Calculated properties

| compound | symmetry | system | functional | remark | density of states within about 0.2 eV of the Fermi level [states/eV per atom] | spin polarisation near the Fermi level [%] | largest spin moment on one atom [μB] |
|---|---|---|---|---|---|---|---|
| Hf2CoNi6 | C2/m | (001) surface, 17.8 Å film | r2SCAN+rVV10 | - | 0.900 | -33.08 | 1.513 |
| CoPd | - | (0001) film, about 8 Å thick ({111} on the underlying cubic axes), with Pt for the outermost Pd | HSE06 | doubtful: the run may have ended in a false, metastable or unconverged electronic or spin state | 0.255 | 14.49 | 2.280 |